1. CoMnN2 [#115], (2,2) superlattice: vdW-DF3-opt2 density of states within about 0.4 eV of the Fermi level 0.760 states/eV per atom
2. ordered RhAl0.5In0.5 [#225], (1,1) superlattice: HSE06 density of states within about 0.4 eV of the Fermi level 0.319 states/eV per atom
3. α-MnSe [#225]: rSCAN (remark: not the ground state) density of states within about 0.4 eV of the Fermi level 0.147 states/eV per atom, spin polarisation near the Fermi level 49.49 %, largest spin moment on one atom 4.500 μB
4. AuSn4Sb [R-3m]: v2-sregTM density of states within about 0.4 eV of the Fermi level 0.453 states/eV per atom
5. Sn2Zn3Co2Mg [#156]: SCAN density of states within about 0.4 eV of the Fermi level 0.471 states/eV per atom
6. RuHfSi [#187]: r²SCAN density of states within about 0.4 eV of the Fermi level 0.618 states/eV per atom
7. Mo3V3Si2 [#155], (1,1) superlattice: LDA (VWN) density of states within about 0.4 eV of the Fermi level 0.519 states/eV per atom
8. BiInMnHf6 [#174]: PBEsol density of states within about 0.4 eV of the Fermi level 0.925 states/eV per atom
9. TaNbAu8Ag2 [P4/mmm], 1 + 1 superlattice: PBEsol density of states within about 0.4 eV of the Fermi level 0.465 states/eV per atom
10. FeMn4 [#87]: PBEsol density of states within about 0.4 eV of the Fermi level 1.578 states/eV per atom, spin polarisation near the Fermi level 41.55 %, largest spin moment on one atom 2.075 μB
11. CuAsSe [Pnma]: AM05 density of states within about 0.4 eV of the Fermi level 0.132 states/eV per atom
12. Ni4RhTi [#216]: PBEsol density of states within about 0.4 eV of the Fermi level 1.415 states/eV per atom, shear modulus (Hill average) 110.3 GPa, Young's modulus (Hill average) 285.7 GPa, elastic constant C11 370.6 GPa, elastic constant C12 163.1 GPa, elastic constant C44 114.9 GPa